First-principles data

## Ba6BiP3 [P21/m]
r2SCAN+rVV10 results
occupation n_5p per Ba atom: 6.0
mean energy of the filled barium 5p states measured from the valence band edge: -13.59 eV
occupation n_6s per Bi atom: 1.8
mean energy of the filled bismuth 6s states measured from the valence band edge: -9.53 eV
occupation n_6p per Bi atom: 4.9
mean energy of the filled bismuth 6p states measured from the valence band edge: -1.01 eV

## HfTiSe4 [C2/m]
r2SCAN+rVV10 results
occupation n_5d per Hf atom: 2.7
occupation n_3d per Ti atom: 2.6
mean energy of the filled titanium 3d states measured from the valence band edge: -3.00 eV
occupation n_4p per Se atom: 4.5
mean energy of the filled selenium 4p states measured from the valence band edge: -2.93 eV

## Ba3Fe2HfO8 [P-3m1]
r2SCAN+U results
occupation n_5p per Ba atom: 5.9
mean energy of the filled barium 5p states measured from the valence band edge: -11.04 eV
occupation n_3d per Fe atom: 5.8
mean energy of the filled iron 3d states measured from the valence band edge: -4.77 eV
occupation n_5d per Hf atom: 1.8
mean energy of the filled hafnium 5d states measured from the valence band edge: -3.33 eV

## Mg2In3Sn4 [C2/m]
r2SCAN results
occupation n_5s per In atom: 1.4
In 5s-band center vs. EF (occupied states): -4.79 eV
occupation n_5p per In atom: 1.8
In 5p-band center vs. EF (occupied states): -3.59 eV
occupation n_5s per Sn atom: 1.6
Sn 5s-band center vs. EF (occupied states): -7.01 eV

## VRu2Rh [P4/mmm]
r2SCAN results
occupation n_3d per V atom: 3.8
V 3d-band center vs. EF (occupied states): -2.14 eV
occupation n_4d per Ru atom: 7.2
Ru 4d-band center vs. EF (occupied states): -2.87 eV
occupation n_4d per Rh atom: 8.2
Rh 4d-band center vs. EF (occupied states): -3.25 eV

## CsYBeSe3 [Cmcm]
r2SCAN+rVV10 results
occupation n_5p per Cs atom: 6.0
mean energy of the filled cesium 5p states measured from the valence band edge: -7.96 eV
occupation n_4d per Y atom: 1.8
occupation n_4p per Se atom: 4.7
mean energy of the filled selenium 4p states measured from the valence band edge: -1.85 eV

## La8Sn3Te4S [R-3m]
r2SCAN+rVV10 results
occupation n_5d per La atom: 2.0
La 5d-band center vs. EF (occupied states): -2.54 eV
occupation n_4f per La atom: 0.1
La 4f-band center vs. EF (occupied states): -1.86 eV
occupation n_5s per Sn atom: 1.3
Sn 5s-band center vs. EF (occupied states): -6.84 eV

## BaIr2In2 [I4/mmm]
r2SCAN results
occupation n_5p per In atom: 2.1
In 5p-band center vs. EF (occupied states): -3.37 eV

## Na2Ce2TiSiO6(CO3)2 [P-1]
r2SCAN+U results
occupation n_3p per Si atom: 0.8
mean energy of the filled silicon 3p states measured from the valence band edge: -6.22 eV
occupation n_2p per C atom: 1.4
mean energy of the filled carbon 2p states measured from the valence band edge: -8.22 eV
occupation n_2p per O atom: 4.9
mean energy of the filled oxygen 2p states measured from the valence band edge: -4.84 eV

## Sr2Cu3Al6 [P-62m]
r2SCAN results
occupation n_3d per Cu atom: 9.7
Cu 3d-band center vs. EF (occupied states): -3.35 eV
occupation n_3p per Al atom: 2.4
Al 3p-band center vs. EF (occupied states): -2.76 eV

## CsPrMo2O8 [Pccm]
r2SCAN results
occupation n_5p per Cs atom: 6.0
mean energy of the filled cesium 5p states measured from the valence band edge: -5.82 eV
occupation n_5d per Pr atom: 1.1
mean energy of the filled praseodymium 5d states measured from the valence band edge: -2.75 eV
occupation n_4d per Mo atom: 3.4
mean energy of the filled molybdenum 4d states measured from the valence band edge: -3.57 eV

## K2Pu3O8(SeO3)2 [P-1]
r2SCAN+U results
occupation n_4p per Se atom: 2.1
mean energy of the filled selenium 4p states measured from the valence band edge: -4.85 eV
occupation n_2p per O atom: 4.5
mean energy of the filled oxygen 2p states measured from the valence band edge: -2.73 eV